H/Si(100)-(2×1) (1 ML, one H per dimer atom), C atom (in C5H3F6O2; bonded to 3 F and C; one of 2 alike) of reacted hexafluoroacetylacetone (enol) (turned into C5H3F6O2 (with H from the slab, on Si)), coverage 0.85 × 10¹⁴ cm⁻² by PBEsol ΔSCF on r²SCAN+rVV10 geometries (remark: its lab check passed, but had no case like this; other products may be lower) → carbon 1s ionisation energy referred to the adsorbate-free surface's vacuum level after calibration against a single measured line 296.78 eV
amorphous indium gallium oxide with an atomic In:Ga ratio of 1:1, hydroxyl's H at interstitial H (charge -1; with two electrons trapped on metals) by LAK on r²SCAN geometries (remark: such values missed their lab check, which had only other elements; a learned potential made the glass; some sites may ionize in a larger cell; some sites aren't minima in HSE06; most sites include a lasting rearrangement of the glass; most sites are probably less stable than at charge +1) → absolute ²H quadrupole coupling constant C_Q, averaged over 16 sites 0.225 MHz, magnitude of the ²H NQCC C_Q, lowest of 16 sites 0.154 MHz, upper end of the range of ²H C_Q magnitudes at 16 sites 0.285 MHz, SD (1σ) of abs(C_Q) for ²H over 16 sites 0.039 MHz, avg. absolute ²H QCC (C_Q, 3 sites, attached O bonded to 2 In + 1 Ga) 0.216 MHz, size of the quadrupole coupling C_Q of ²H (mean over the 4 sites where its O is bonded to 3 In) 0.257 MHz
aqueous conversion of [Te(OH)3(H2O)2]⁺ (distorted square pyramidal, singlet) to [Te(OH)3(H2O)3]⁺ (octahedral, singlet), stoichiometry completed with H₂O(l) by PBE0-D3(BJ)/SMD//B3LYP-D4 with no outer waters (remark: not checked against measurements) → ΔG°(25 °C) 5.2 kJ/mol
a 4-atom Cu cluster on bare InP(110), lowest form found, unreacted with the surface by DFT-PBEsol (remark: the same calculation in r2SCAN+rVV10 missed its lab check; an atom lies within the surface; includes the cost of raising sunken adatoms to the surface; rests on an intact structure that is metastable against reacting with the surface) → cluster binding energy per atom vs. separated adatoms on the surface (positive = bound) 0.52 eV
layered hexagonal ZnO doped with 16.7 cat% Sr, held flat, no applied stress, one SQS realization with cell contents Zn₄₀Sr₈O₄₈ by DFT-PBEsol (remark: not checked against measurements) → lattice parameter a 3.521 angstrom, cell parameter c 4.683 angstrom
amorphous phase of In-Ga-Zn-O with 4:2:3 cation stoichiometry, Ga atom (bonded to 5 O; 3.81 Å from the defect) at an O vacancy holding two H (charge 0; as two H on metals; the missing O was bonded to 4 In; nearest metals In at 2.1 Å, In at 2.2 Å, In at 2.6 Å, In at 2.6 Å and In at 3.3 Å) by DFT (r2SCAN) (remark: not checked against measurements; a learned potential made the glass; with the core hole its sign may differ) → initial-state chemical shift of the Ga 1s binding energy from its mean in the defect-free film -0.14 eV, Ga 1s binding energy shift in the initial-state approximation, relative to the same atom without the defect 0.01 eV
Pca2₁ HfO₂, coherent (nucleation-free) switching with polar-spacer role reversal, (101) film, -2% biaxial strain by DFT (r2SCAN) (remark: not checked against measurements) → activation barrier for ferroelectric switching 34.7 meV per formula unit, ferroelectric polarization Ps along c, half of the total reversal 2P_s 55.9 μC cm⁻²
amorphous indium gallium oxide with an atomic In:Ga ratio of 2:1, O atom (bonded to 4 In; 3.26 Å from the defect) (the higher in coupling of 2 such) at interstitial H (charge +1; as a hydroxyl; nearest metals In at 2.4 Å, In at 2.6 Å, In at 2.7 Å, In at 2.7 Å and Ga at 2.9 Å) by HSE06 on r²SCAN geometries (remark: such values missed their lab check; a learned potential made the glass) → C_Q(¹⁷O) -2.03 MHz
2H-WSe2 [P63/mmc], Nb on W's site, 2H polytype, at the measured lattice, charge -1, atom: Se with 2 W at 2.53 Å and 1 Nb at 2.56 Å, 2.6 Å from the defect by HSE06 ΔSCF on r²SCAN geometries (remark: such values missed their lab check, which had only other elements) → Se 3d core-level shift (CLS) referenced to the ideal bulk crystal -0.66 eV
Al3Sc [Pm-3m], Ge on Al's site by PBEsol + defect scattering theory (remark: not checked against measurements) → Δρ0/c in the dilute limit 1.53 μΩ cm per at.%
formation of H₂ and SiCl(SiH₃)₃ from HCl and SiH(SiH₃)₃ in aqueous solution, solutes in molecular (undissociated) form, 1 M in pure water, implicit solvation only by LC-ωPBE-D3(BJ)/SMD//B3LYP-D4 (remark: checked against only a few measurements) → ΔG_rxn at 25 °C -53.4 kJ/mol
amorphous phase of In-Ga-Zn-O with 1:3:2 cation stoichiometry, Ga atom (bonded to 4 O at 1.82 to 1.86 Å) (the lower in coupling of 2 such), defect-free quenched configuration #2 by LAK on r²SCAN geometries (remark: such values missed their lab check; a learned potential made the glass) → C_Q (e²qQ/h) of ⁷¹Ga -13.3 MHz